Simulation summary

Within SOGGA11, MAX-phase V₂CGe is found to have a heat of formation of -0.7 eV/atom.
Ir₄Ga₃Al (P4/mmm, #123) was studied in PET-OMat-S (machine-learned potential), where its heat of formation equals -0.5 eV/atom.
Within LDA, Al4Se3O2 (C2/m) is found to have a heat of formation of -1.4 eV/atom.
Within BEEF-vdW, Ta₃Ir (Pm-3n, #223) is found to have a heat of formation of -0.5 eV/atom.
TiRu₄Zn₂Ge (P4/mmm, #123) was studied in AM05, where its heat of formation equals -0.3 eV/atom.
CdHg₃SeTe₃ (R3m, #160) was studied in r2SCAN, where its heat of formation equals -0.3 eV/atom.
Ca₂MgS₃ (P-3m1, #164) was studied in LDA, where its heat of formation equals -2.1 eV/atom.
Within BEEF-vdW, HfPtCu₂ (P4/mmm, #123) is found to have a heat of formation of -0.3 eV/atom.
MgGa₂S₃Te (P1, #1) was studied in PET-OMat-S (machine-learned potential), where its heat of formation equals -0.8 eV/atom.
Ga6As5Sb (P-4m2) was studied in PET-OMat-S (machine-learned potential), where its heat of formation equals -0.3 eV/atom.
RuPd₃ (Pm-3m, #221) was studied in BEEF-vdW, where its heat of formation equals 0.2 eV/atom.
MoCu₃ (Pm-3m, #221) was studied in HSE06 (remark: not the ground state; doubtful), where its heat of formation equals 0.6 eV/atom.